First-principles data

| compound | system | method | nearest-neighbor Ar-Mg distance (charge state +2) [Å] | nearest-neighbor Ar-Mg distance (charge state +1) [Å] | nearest-neighbor Ar-Mg distance (charge state 0) [Å] |
|---|---|---|---|---|---|
| normal spinel MgAl2O4 | argon in an interstitial position (Ar_i) | DFT (r2SCAN) | 2.51 | 2.45 | 2.40 |